| crystal | symmetry | system | functional | remark | result |
|---|---|---|---|---|---|
| Y₂C electride(112̄0) | - | 10.7 Å thick film | WC | doubtful: it includes the strain energy of another functional's geometry | γ_surf 1.35 J m⁻² |
| tetragonal Rb₂TiF₅ | P4/mmm | O_F center (2-fold site), 1 in every 20 substituted | LDA | doubtful: it includes the strain energy of another functional's geometry | energy of substitution -0.93 eV |
| monoclinic GaAl₂PSb₂ | Cm | - | LDA | - | calculated largest Eg near the Fermi energy 0.682 eV; calculated highest occupied to lowest unoccupied eigenvalue gap 0.682 eV |
| tetragonal Ba₂Pd₄AuSn₃ | P4̄m2 | neutral V_Sn center (4-fold site), cell size N_atoms = 40 | r²SCAN+SOC | - | electronic DOS in a window of about ±0.4 eV centered on the Fermi energy 0.487 states/eV per atom |